Computed values

- otherwise H-covered Ge(001)-2×1, reaction Si2H6(g) → SiH3* + SiH3* (dissociative adsorption; SiH3 goes to the Ge atom and SiH3 to the Si atom) at the two atoms of one dimer (bare Ge and bare Si), 2.56 nm² cell: r²SCAN+rVV10 Si-Ge distance at the transition state (a bond that the reaction forms) 2.61 Å, Si-Si distance at the transition state (a bond that the reaction forms) 2.48 Å, Si-Si distance at the transition state (a bond that the reaction breaks) 2.48 Å, lower bound on the transition state's imaginary frequency 150 cm-1
- H-covered Ge(001)-2×1, reaction SiCl2(g) + H* → SiHCl2* (insertion in a surface bond) at a surface Ge atom, 2.56 nm² cell: r²SCAN+rVV10 Si-Ge distance at the transition state (a bond that the reaction forms) 2.43 Å, Si-H distance at the transition state (a bond that the reaction forms) 1.64 Å, Ge-H distance at the transition state (a bond that the reaction breaks) 1.99 Å, lower bound on the transition state's imaginary frequency 413 cm-1